Computed values

clean Ru(0001) surface, reaction Hf(MeCp)2Me(OMe) → C14H19HfO* + H* (by C-H scission; Hf(MeCp)2Me(OMe) = methoxo(methyl)bis(methylcyclopentadienyl)hafnium) at a full inhibitor layer of bis(dimethylamino)dimethylsilane (bound by SiMe2(NMe2)2 → SiC6H17N2* + ½ H2; 1.9 per nm²), less one molecule per cell,, 1.57 nm² periodic slab model by optB88-vdW//r2SCAN+rVV10 (remark: not checked against measurements) -> apparent activation energy relative to the separated reactants -0.75 eV, activation barrier from the adsorbed state 0.55 eV, ΔETS = ETS(with inhibitor) − ETS(without inhibitor), best site on each surface 0.82 eV, ΔE, separated reactants → adsorbed products -1.49 eV
amorphous Al2O3 with 7.2 OH per nm², reaction Mo(cht)(CO)3 → Mo(cht)(CO)2* + CO (Mo(cht)(CO)3 = tricarbonyl(cycloheptatriene)molybdenum) at a full inhibitor layer of ethanol (bound by EtOH + OH* → C2H5O* + H2O; 5.4 per nm²), 1.11 nm² cell by HSE06-D3(BJ)//r2SCAN+rVV10 (remark: not checked against measurements; from a constrained structure, not a true saddle; one patch of a glass that a learned potential made; the slab has a lower form) -> apparent activation energy relative to the separated reactants 4.72 eV, activation barrier from the adsorbed state 5.38 eV, ΔETS = ETS(with inhibitor) − ETS(without inhibitor), best site on each surface 4.45 eV
a-SiO2 with a surface OH coverage of 4.1 per nm², reaction [CHO2]* + Mo(CO)6 → [CHO2]Mo(CO)5* + CO at a full inhibitor layer of HCOOH (bound by HCOOH + OH* → CHO2* + H2O; 4.1 per nm²), 1.45 nm² periodic slab model by HSE06-D3(BJ)//r2SCAN+rVV10 (remark: not checked against measurements; from a constrained structure, not a true saddle; one patch of a glass that a learned potential made; the slab has a lower form) -> apparent activation energy relative to the separated reactants 0.84 eV, activation barrier from the adsorbed state 1.44 eV
bare Cu(111), reaction [C4H9S]* + Hf(OiPr)4 → OiPr* + [C4H9S]Hf(OiPr)3* (Hf(OiPr)4 = tetraisopropoxohafnium) at a full inhibitor layer of butanethiol (bound by BuSH → C4H9S* + ½ H2; 6.1 per nm²), 1.48 nm² cell by r2SCAN+rVV10 (remark: not checked against measurements; a higher saddle may lie on the way; a surface atom is drawn up, over an unknown barrier; an inhibitor lifts off the surface, over an unknown barrier; an unconfirmed saddle) -> apparent activation energy relative to the separated reactants 2.58 eV, activation barrier from the adsorbed state 3.26 eV
Mo(110) with a (2×1) overlayer of 0.5 ML O in threefold hollow sites, reaction Hf(NMe2)4 → C8H23HfN4* + H* (by C-H scission, on the surface's metal atoms; Hf(NMe2)4 = tetrakis(dimethylamido)hafnium), 1.12 nm² periodic slab model by RPBE//r2SCAN+rVV10 (remark: r2SCAN+rVV10 missed its lab check on barriers; a lower path may exist; crowded by its periodic images; other bonds change too) -> apparent activation energy relative to the separated reactants 1.42 eV
bare TiN(100) surface, reaction Ru(EtCp)(dmpd) → Ru(EtCp)* + dmpd* (Ru(EtCp)(dmpd) = (2,4-dimethylpentadienyl)(ethylcyclopentadienyl)ruthenium) at a full inhibitor layer of bis(dimethylamino)dimethylsilane (bound by SiMe2(NMe2)2 → SiC4H12N* + C2H6N*; 1.1 per nm²), less one molecule per cell,, 1.78 nm² periodic slab model by r2SCAN+rVV10 (remark: not checked against measurements; from a constrained structure, not a true saddle) -> apparent activation energy relative to the separated reactants 1.25 eV, ΔETS = ETS(with inhibitor) − ETS(without inhibitor), best site on each surface 1.16 eV
a-HfO2 with a surface OH coverage of 6.7 per nm², reaction O-H* + HfI4 → O-HfI3* + HI at a full inhibitor layer of trimethoxy(propyl)silane (bound by Si(nPr)(OMe)3 + H* → SiC5H13O2* + CH4O; 2.5 per nm²), 1.19 nm² periodic slab model by rev-vdW-DF2//r2SCAN+rVV10 (remark: not checked against measurements; an unconfirmed saddle; one patch of a glass that a learned potential made) -> apparent activation energy relative to the separated reactants 0.73 eV, activation barrier from the adsorbed state 1.22 eV, ΔETS = ETS(with inhibitor) − ETS(without inhibitor), best site on each surface 2.46 eV
amorphous Si3N4 with surface densities of 4.3 NH2 and 4.3 NH per nm², reaction Ru(tmm)(CO)3 → Ru(tmm)(CO)2* + CO (Ru(tmm)(CO)3 = tricarbonyl(trimethylenemethane)ruthenium) at a full inhibitor layer of benzoic acid (bound by PhCOOH + NH2* → C7H5O2* + NH3; 4.3 per nm²), less one molecule per cell,, 1.16 nm² periodic slab model by rev-vdW-DF2//r2SCAN+rVV10 (remark: not checked against measurements; a higher saddle may lie on the way; from a constrained structure, not a true saddle; its edge-sharing tetrahedra may be unusually reactive; one patch of a glass that a learned potential made; the slab has a lower form) -> apparent activation energy relative to the separated reactants 2.74 eV, activation barrier from the adsorbed state 3.22 eV, ΔETS = ETS(with inhibitor) − ETS(without inhibitor), best site on each surface 1.76 eV
PSG with a cation fraction P/(P + Si) of 1/9 (model Si32P4O74), reaction Si-O + H2 → Si-H + H-O of one molecule with one Si-O bond, single 1.63 Å bond picked for low TS energy, attacked Si 4-fold coordinated by O, leaving O 2-fold coordinated by Si, bond angle at that O 127° by r2SCAN+rVV10 (remark: barely checked against measurements; the glass is a bond-switching model; probably about 0.2 eV too low, to judge by coupled cluster on molecules) -> E(TS) − E(free molecule) − E(empty glass) 2.01 eV, barrier height from the molecule's lowest-energy configuration adjacent to the bond 2.12 eV
bare W(110), reaction Hf(OiPr)4 → Hf(OiPr)3* + OiPr* (Hf(OiPr)4 = tetraisopropoxohafnium) at a full inhibitor layer of bis(dimethylamino)dimethylsilane (bound by SiMe2(NMe2)2 → SiC4H12N* + C2H6N*; 1.3 per nm²), less one molecule per cell,, 1.48 nm² cell by rev-vdW-DF2//r2SCAN+rVV10 (remark: not checked against measurements) -> apparent activation energy relative to the separated reactants -2.02 eV, activation barrier from the adsorbed state 0.39 eV, ΔETS = ETS(with inhibitor) − ETS(without inhibitor), best site on each surface 0.88 eV, ΔE, separated reactants → adsorbed products -2.19 eV
amorphous hydrogenated silicon carbide (a-SiC:H) containing 42 at.% hydrogen (Si40C44H60 model), reaction Si-CH3 + HCl → Si-Cl + CH4 of one molecule with one Si-CH3 bond, mean of representative bonds, n = 3 by PBE0-D3(BJ) on r2SCAN+rVV10 geometries (remark: barely checked against measurements; the glass is a bond-switching model; probably about 0.2 eV too low, to judge by coupled cluster on molecules; at some sites a higher saddle may lie on the way) -> E(TS) − E(free molecule) − E(empty glass) 1.33 eV, barrier height from the molecule's lowest-energy configuration adjacent to the bond 1.24 eV
Si2N2O in the amorphous state, reaction Si-N + NH3 → Si-NH2 + H-N of one molecule with one Si-N bond, mean of representative bonds, n = 3 by r2SCAN+rVV10 (remark: barely checked against measurements; a learned potential made the glass; probably about 0.2 eV too low, to judge by coupled cluster on molecules; at some sites the attacked bond doesn't fully break; at some sites a higher saddle may lie on the way) -> E(TS) − E(free molecule) − E(empty glass) 2.70 eV